First-principles data

PBEsol gives MnV4Co2Pd (space group I4/mmm) a volume of 12.3 Å³ per atom.